DFT results

1. adsorbed N2H4 on bare Rh(111), adsorbed as the whole molecule, 1.01 per square nanometre: r²SCAN+rVV10 min. d(N–Rh), adsorbate N to surface Rh 2.12 Å, largest Δr(N–N) upon adsorption 0.033 Å, largest Δr(N–H) upon adsorption 0.008 Å